Formula	Symmetry	System	Theory	Remark	Result
one Nb atom on free-standing monolayer InSe with one Se vacancy in the upper face	-	at the transition state for passing through	r²SCAN+rVV10	the highest hop lies on one face, not in the crossing	Δz from the sheet mid-plane (positive upward) -4.02 Å; q_Bader(Nb) 1.17 e; Hirshfeld-partitioned spin magnetization on Nb 2.17 μ_B; total magnetic moment 3 μ_B; shortest niobium–selenium distance 2.48 Å; shortest niobium–indium distance 2.99 Å
H3PO4 attack on a Si(OH)3-OSi(OH)3 cluster representing SiO2 with Si–O bond rupture in aqueous medium	-	no further explicit waters, etchant at 1 mol/L, associative path	ωB97M-V/C-PCM//B3LYP-D4	this method missed its lab check; the change with temperature is unreliable	base-10 logarithm of the per-bond Eyring rate in s⁻¹ at 80 °C and an etchant concentration of 1 mol L⁻¹ 1.2; base-10 logarithm of the per-bond Eyring rate in s⁻¹ at 160 °C and an etchant concentration of 1 mol L⁻¹ 1.5
F2 on GaN(0001) with 75% of top Ga sites capped by OH and 25% by H2O	-	coverage 0.95 per nm², intact	ωB97M-V//r²SCAN+rVV10	not checked against measurements; the slab has an unscreened polarization field; the surface is metastable, as it has a lower form; at best metastable, as a reacted form is lower in r2SCAN+rVV10	binding energy to the surface (negative if bound) 0.39 eV
wurtzite ZnO	P63mc	silver atom occupying a zinc lattice site next to a tin atom occupying a zinc lattice site, in its lowest form at each charge	r2SCAN	not checked against measurements	lowest eigenvalue of the elastic dipole tensor in charge state +1, with the Fermi level at the VBM (positive for lattice expansion) 12.0 eV; second-largest principal value of the elastic dipole tensor Pij at q = +1 with the Fermi level at the valence band edge (positive sign for expansion) 19.0 eV; maximum eigenvalue of the elastic dipole tensor Pij for q = +1 and EF = E_VBM (positive = expansive) 20.3 eV
hexagonal Pd2Si	P-62m	hafnium atom occupying a palladium lattice site, the lowest of the inequivalent sites	optB86b-vdW on r²SCAN geometries	not checked against measurements; the whole cell distorts, so it may depend on the cell's size	Hf impurity formation energy, referenced to bulk Hf and bulk Pd -0.15 eV
hexagonal InP	P63mc	wurtzite structure, in tension along [0001], other stresses relaxed	r2SCAN	-	smallest indium–phosphorus separation at maximum stress between atoms that were neighbours at zero strain 2.58 Å; longest In-P distance at maximum stress among pairs that are neighbours in the undeformed lattice 2.94 Å
ferroelectric Pca2_1 ZrO2(001) film sandwiched between W(110) electrodes under short-circuit conditions	-	8 cation planes thick, bcc W strained to fit the film, abrupt single-domain model, polarization counted from cubic fluorite, with 1 O added for each outermost cation at its top interface, at the top electrode	TASK on r²SCAN+rVV10 geometries	the same calculation in r2SCAN+rVV10 missed its lab check; includes any change in the interface's bonding	n-type SBH difference between polarization states (away from minus toward the electrode) 0.73 eV
beta-Si3N4	P63/m	hafnium atom occupying a silicon lattice site next to an oxygen atom occupying a nitrogen lattice site, charge +1, on the N site with 3 Si at 1.73 Å, atom: Hf with 4 N at 1.97 to 2.76 Å and 1 O at 2.04 Å, part of the defect	r2SCAN	-	net Bader charge on Hf in the ground state 2.34 e